tetragonal RbO4Cl [I-42m] by r²SCAN (remark: without LO-TO splitting) -> highest optical phonon frequency at Γ 1060 1/cm